MS-B86bl predicts that rhombohedral Ni₃C has a near-Fermi-level density of states (DOS, window half-width ≈ 0.4 eV) of 0.613 states/eV per atom.